Calculated properties

V2AlC MAX phase (No. 194) | LAK | density of states within about 0.2 eV of the Fermi level: 0.526 states/eV per atom